compound  system  functional  remark  Ti 2p3/2 BE (vs. EF, one-point calibration to experiment) [eV]
bare C54-TiSi2(001)  surface Ti atom (bonded to H and 8 Si, and to C of the adsorbate; level with the adsorbate-free surface's top heavy atom; one of 2 alike) beside intact adsorbed GaEt3, coverage 0.64 per nm²  r2SCAN ΔSCF on r2SCAN+rVV10 geometries  its lab check passed, but had no case like this; the thin slab distorts; the surface is metastable, as it has a lower form; its calibration, in a metal, may not carry over; at best metastable, as a reacted form is lower  453.83
clean (100) surface of TiN  surface Ti atom (bonded to 5 N, and to C of the adsorbate; level with the adsorbate-free surface's top heavy atom; one of 2 alike) beside intact adsorbed hexafluorobutadiene, 0.86 nm⁻² coverage  PBEsol ΔSCF on r2SCAN+rVV10 geometries  its lab check passed, but had no case like this; partly dissociated, with a bond stretched by over 18%; its calibration, in a metal, may not carry over; at best metastable, as a reacted form is lower  454.86